Calculated properties

Within HSE06 ΔSCF on r²SCAN geometries, an In atom (with a share of the trapped electrons; neighbours O at 2.16, 2.24, 2.24, 2.29 and 2.43 Å; nearest metal Zn at 2.66 Å; 2.57 Å from the defect) at interstitial H (charge -1; as a hydroxyl; nearest metals Zn at 2.5 Å, In at 2.6 Å, Ga at 2.6 Å, Zn at 2.6 Å and Zn at 2.7 Å) in amorphous 2:1:2 indium-gallium-zinc oxide (remark: not checked against measurements; a learned potential made the glass; it may ionize in a larger cell; metals trap two of the electrons, and in HSE06 such forms are almost never as stable as charge +1; without the cell's charged background, about 0.2 eV higher per unit of positive charge) is found to have an In 3d XPS binding energy shift vs. the mean over In atoms in the defect-free film of -0.78 eV.

Within r²SCAN ΔSCF, an In atom (neighbours O at 2.08, 2.16, 2.21, 2.21, 2.22 and 2.22 Å; nearest metal In at 3.28 Å; 2.65 Å from the defect) at interstitial H (charge +1; as a hydroxyl; nearest metals Ga at 2.4 Å, In at 2.6 Å, In at 2.9 Å, Zn at 3.0 Å and Ga at 3.1 Å) in amorphous 2:3:1 indium-gallium-zinc oxide (remark: not checked against measurements; a learned potential made the glass; includes a lasting rearrangement of the glass; without the cell's charged background, about 0.2 eV higher per unit of positive charge) is found to have an In 3d XPS binding energy shift vs. the mean over In atoms in the defect-free film of -0.21 eV.

Se on O's site in bixbyite In2O3 (space group Ia-3) (charge 0, atom: In with 5 O at 2.08 to 2.24 Å and 1 Se at 2.49 Å, 2.5 Å from the defect) was studied in PBEsol ΔSCF on r²SCAN geometries (remark: such values missed their lab check, which had only other elements), where its In 3d core-level shift relative to the same site in the perfect crystal equals 0.14 eV and its In 3d core-level shift with respect to the site-averaged pristine bulk value equals 0.10 eV.

Within r²SCAN ΔSCF, an In atom (with a share of the trapped electrons; neighbours O at 2.13, 2.15, 2.21, 2.40 and 2.43 Å; nearest metal In at 2.84 Å; 3.62 Å from the defect) at interstitial H (charge -1; as a hydroxyl; nearest metals Zn at 2.4 Å, Zn at 2.5 Å, In at 2.6 Å, Zn at 3.0 Å and Ga at 3.4 Å) in a-InGaZnO4 (remark: not checked against measurements; a learned potential made the glass; metals trap two of the electrons, and in HSE06 such forms are almost never as stable as charge +1; without the cell's charged background, about 0.2 eV higher per unit of positive charge) is found to have an In 3d XPS binding energy shift vs. the mean over In atoms in the defect-free film of -0.33 eV.